Q: What does r2SCAN meta-GGA give for cadmium replacing calcium (Cd_Ca) in titanite-type CaGe₂O₅ [No. 15] (16.7% Cd doping)?
A: The computed largest gap near EF is 3.262 eV and the computed energy gap between occupied and unoccupied states is 3.262 eV.

Task: estimate the r²SCAN0 result for the neutral aluminum self-interstitial (Alᵢ) in Al₂SnWO₈ [No. 8] (36-atom host supercell) (remark: doubtful).
Answer: computed largest gap near EF 2.067 eV

Task: estimate the r²SCAN+rVV10 result for arsenic replacing bismuth (As_Bi) (site 1 of 2) in monoclinic barium bismuthate [No. 12] (12.5% As doping).
Answer: computed largest gap near EF 0.365 eV and computed energy gap between occupied and unoccupied states 0.365 eV

Q: What does HSE06 hybrid DFT give for scandium replacing molybdenum (Sc_Mo) (5-fold site) in TlMo₂O₂Cl₇ [No. 2] (1-in-8 replacement)?
A: The computed largest gap near EF is 1.075 eV, the computed energy gap between occupied and unoccupied states is 0.107 eV and the total spin moment per cell is 5 μ_B.

Task: estimate the PBEsol0 result for lutetium replacing lanthanum (Lu_La) (site 1 of 4) in H-type lanthanum disilicate [No. 2] (1-in-8 replacement).
Answer: computed largest gap near EF 7.288 eV and computed energy gap between occupied and unoccupied states 7.288 eV

Q: What does HSE06 hybrid DFT give for chlorine replacing sulfur (Cl_S) (site 4 of 4) in MgZn₂S₂Se [No. 156] (1-in-16 replacement)?
A: The computed largest gap near EF is 2.633 eV and the computed energy gap between occupied and unoccupied states is 0.000 eV.

Q: What does r²SCAN+rVV10 give for a neutral oxygen vacancy defect (Vac_O) (6-fold site) in BaTa₂O₆ (barium metatantalate) [No. 123] (36-atom host supercell) (remark: doubtful: the moment doesn't fit the electron count, so bands are partly filled on this k-mesh)?
A: The computed largest gap near EF is 2.325 eV and the computed energy gap between occupied and unoccupied states is 0.000 eV.
When undoped BaTa2O6 (orthorhombic) is measured, the band gap is 4.1 eV.

Task: estimate the GAM result for a neutral selenium-on-tellurium antisite defect (Se_Te) in ordered GeSe₀.₇₅Te₀.₂₅ [No. 6] (32-atom host supercell).
Answer: computed largest gap near EF 0.867 eV and computed energy gap between occupied and unoccupied states 0.867 eV